Task: estimate the LDA result for AgAuBr2Cl2 (P-1, triclinic) (-1.5% isotropic strain within the (001) plane).
Answer: calculated electronic band gap 0.29 eV

Q: What does MACE-MPA-0 (machine-learned potential) give for YAgGe (P6_3mc, hexagonal)?
A: The formation energy per atom is -0.64 eV per atom.

Task: estimate the r2SCAN result for GaSiO3 (P-31m).
Answer: unit cell dimension a 4.656 Å, c 6.082 Å, calculated density 4.241 g/cm^3, mean nearest-neighbour (NN) spacing 1.802 Å and mean nearest-neighbour (NN) distance of gallium for a coordination number of 3 1.910 Å

Task: estimate the r2SCAN result for Li2CdSiSeTe3 (Cm).
Answer: frequency of the lowest Γ-point optical mode (negative values denote imaginary frequencies) 45.35 cm⁻¹

Task: estimate the MACE-MPA-0 (machine-learned potential) result for Ga5N2P2As (R3m, rhombohedral).
Answer: VRH shear modulus G 39.34 GPa, Hill Young's modulus EH 102.8 GPa, stiffness matrix element C11 134.8 GPa, stiffness matrix element C12 58.18 GPa, stiffness matrix element C13 57.75 GPa and stiffness matrix element C33 186.9 GPa

Q: What does AM05 give for HgGeF6 (R-3, rhombohedral)?
A: The directionally averaged hole effective mass (harmonic mean) is 2.801 mₑ.

Task: estimate the BEEF-vdW result for In2AlGaS4 (I-42m, tetragonal) (remark: without LO-TO splitting).
Answer: highest Γ-point phonon frequency 436 cm⁻¹

Q: What does PET-OMAD-S (machine-learned potential) give for SrAuCuSi2 (I-4m2) (+1.6% uniaxial strain along [001], other dimensions held)?
A: The frequency of the lowest Γ-point optical mode (negative values denote imaginary frequencies) is 70.08 cm⁻¹.

Task: estimate the r2SCAN result for LiCuGa2Se4 (I-4, tetragonal) (uniaxially strained by +1.5% along [110], zero transverse strain) (remark: without LO-TO splitting).
Answer: highest Γ-point phonon frequency 353 cm⁻¹

Task: estimate the PBEsol result for NbTiRuC (P-6m2, hexagonal).
Answer: density of states N(E) averaged over approximately EF ± 0.2 eV 0.582 states/eV per atom, VRH shear modulus G 87.29 GPa, Hill Young's modulus EH 233.4 GPa, stiffness matrix element C11 399.9 GPa, stiffness matrix element C12 148.0 GPa and stiffness matrix element C13 154.7 GPa

Q: What does PET-OMat-S (machine-learned potential) give for Zn3Al (I4/mmm, tetragonal)?
A: The formation energy per atom is 0.02 eV per atom.

Task: estimate the PBEsol result for CsRb2BiF6 (R3, rhombohedral) (+1% isotropic strain within the (0001) plane).
Answer: calculated electronic band gap 4.85 eV

Q: What does MACE-MPA-0 (machine-learned potential) give for La4N2O3 (C2/m)?
A: The frequency of the lowest Γ-point optical mode (negative values denote imaginary frequencies) is 58.96 cm⁻¹.

Task: estimate the PBEsol result for Zr3N2 (R-3m, rhombohedral) (-2.4% [1-100] uniaxial strain).
Answer: density of states N(E) averaged over approximately EF ± 0.2 eV 0.496 states/eV per atom, energy difference ΔE with respect to the unstrained lattice 5.497 meV per atom and uniaxial stress (tension positive) -6.387 GPa

Task: estimate the revTPSS result for Nb5W3 (R32, rhombohedral).
Answer: atomic volume 17.4 Å^3/atom

Q: What does LDA give for ZnAlSbS (R3m, rhombohedral) (remark: doubtful: it includes the strain energy of another functional's geometry)?
A: The formation energy per atom is -0.44 eV per atom.